We ran RPBE on Ni substituting for Si at the (111)[1-10] Σ3 symmetric tilt grain boundary in fluorite-type NiSi2 (one antisite atom per 0.88 nm²) (remark: not checked against measurements) and found that its lowest segregation energy, referenced to a substitutional site in bulk NiSi2 (negative values favour segregation) is 1.01 eV.